| Crystal | Symmetry | Case | Method | Remark | Result |
|---|---|---|---|---|---|
| hydroxylated monoclinic ZrO2(-111), with 4.5 bridging OH per nm² | - | bis(ethylcyclopentadienyl)ruthenium adsorbed, 1.33 nm² cell | transition-state theory on r2SCAN+rVV10 | not checked against measurements | Arrhenius desorption activation energy of the intact molecule at 250 °C 0.97 eV; log10 A (s⁻¹), molecular desorption, 250 °C 17.8; log10 of the first-order rate constant for molecular desorption in s⁻¹ at 150 °C 6.1; log10 of the first-order rate constant for molecular desorption in s⁻¹ at 250 °C 8.4; log10 of the first-order rate constant for molecular desorption in s⁻¹ at 350 °C 9.9; log10 of the first-order rate constant for molecular desorption in s⁻¹ at 450 °C 10.9 |
| amorphous In-Ga-Zn oxide (In:Ga:Zn = 2:1:2) | - | Ga atom (bonded to 4 O; 2.58 Å from the defect) at an O vacancy (charge +2; the missing O was bonded to 1 In and 2 Ga; nearest metals Ga at 2.6 Å, In at 2.7 Å, Ga at 2.8 Å, Zn at 3.3 Å and Ga at 3.3 Å) | r2SCAN meta-GGA | such values missed their lab check; a learned potential made the glass | C_Q (e²qQ/h) of ⁷¹Ga 38.4 MHz; EFG asymmetry parameter η 0.33 |
| gas-phase dissociative electron attachment e⁻ + GaMe(NCO) → Ga(NCO)⁻ + CH3 | - | - | PBE0-D3(BJ)//ωB97X-D3(BJ) | not checked against measurements | reaction threshold energy from thermochemistry at 0 K 0.58 eV |
| clean RuAl(110) | - | reacted WCl6 (split into Cl4W (on Al and Ru) and 2 × Cl (on Al and Ru)), coverage 1.00 × 10¹⁴ cm⁻² | r2SCAN on r2SCAN+rVV10 geometries | other products may be lower | Φ_(surface+adsorbate) 5.02 eV |
| O vacancy next to 2 substitutional N on 2 neighboring O sites, near the interface of amorphous HfO2 on amorphous InGaZn4O7 | - | z = 0.2 Å into amorphous HfO2, with z = 0 at interface 1 | HSE06 hybrid DFT | one site in one model; one charge is only metastable; the glass itself may hold the carrier; the defect moves or rebonds away from this site; this method missed its lab check | trap energy E_T − E_V for the +4/+3 transition, with respect to the a-InGaZn4O7 valence band 2.52 eV; trap energy E_T − E_V for the +3/+2 transition, with respect to the a-InGaZn4O7 valence band 2.53 eV; trap energy E_T − E_V for the +1/0 transition, with respect to the a-InGaZn4O7 valence band 2.50 eV |
| H atom elimination from TiH2 upon gas-phase electron capture to leave the TiH⁻ anion | - | - | CCSD(T)//ωB97X-D3(BJ) | not checked against measurements | reaction threshold energy from thermochemistry at 0 K 1.96 eV |
| TaSn2 | No. 70 | r2SCAN-optimized geometry with lattice parameters a < b < c | r2SCAN+SOC + Boltzmann transport with a constant mean free path | not checked against measurements | transverse orbital magnetoresistance Δρ/ρ at Bλ = 100 T nm (averaged over three axes) 3.4 %; transverse orbital magnetoresistance Δρ/ρ at Bλ = 1000 T nm (averaged over three axes) 85 %; longitudinal orbital MR (three-axis average, field × mean free path = 100 T nm) 1.6 %; longitudinal orbital MR (three-axis average, field × mean free path = 1000 T nm) 26 % |
| dissociation of adsorbed SiCl3I into adsorbed SiCl3 and adsorbed I on the Ru/Si-terminated (110) surface of CsCl-type RuSi | - | - | harmonic transition-state theory on optB88-vdW//rev-vdW-DF2 | the same calculation in rev-vdW-DF2 missed its lab check on barriers | log10 of the forward rate constant in s⁻¹ at 200 °C 9.1; log10 of the forward rate constant in s⁻¹ at 300 °C 9.7; log10 of the forward rate constant in s⁻¹ at 400 °C 10.2; log₁₀(k_−1/s⁻¹), reverse step, per site with θ = 1 for each reacting adsorbate, T = 300 °C -4.8; log10 of the fraction of gas-phase collisions with the surface that lead to reaction at 300 °C -0.6 |